Calculated properties

According to RPBE//r²SCAN+rVV10, the reaction O-SiMe3* + MoO2Cl2 → O-MoO2Cl* + SiMe3Cl (inhibitor's displacement; following O-H* + SiMe3(NMe2) → O-SiMe3* + HNMe2; the grafted Si is bonded to one O of the surface) on α-cristobalite SiO2(101) with 4.9 single Si-OH groups per nm² (1.63 nm² surface cell) (remark: not checked against measurements) has a ΔE_ads before reaction (negative if bound) of 0.35 eV, a reaction energy ΔE, separated reactants → separated products of 0.18 eV, a reaction energy to the adsorbed product state, referenced to the separated reactants, before desorption of 0.68 eV and an energy needed to release the adsorbed product into the gas phase of -0.50 eV. At the r²SCAN+rVV10 level, the etch step (*Si)2(*SiH)CH + HCl(g) → (*Si)(*SiH)CH2 + *SiCl (HCl breaking the C-Si back bond; C in place of the reacting Si atom) on H-Si(100) surface (2×1, 1 H on each dimer atom) (1.18 nm² surface cell) (remark: not checked against measurements) shows an energy of adsorption before reaction (negative = favourable) of -0.24 eV and an E_rxn (product minus isolated reactants) of -0.34 eV. At the HSE06-D3(BJ)//r²SCAN+rVV10 level, the etch step (*Si)2SiF2 + HF(g) → (*Si)SiF3 + *SiH (HF breaking the Si-Si back bond; once the site has reacted with 1 HF) on Si0.5Ge0.5(100)-(2×1), with one H on each dimer atom (at the Si that starts bonded to F at 1.60, F at 1.61, Si at 2.34 and Si at 2.35 Å, whose 2.35 Å bond breaks, 1.22 nm² cell) (remark: not checked against measurements; one random arrangement of the alloy) shows an energy of adsorption before reaction (negative = favourable) of -0.26 eV and an E_rxn (product minus isolated reactants) of -1.08 eV.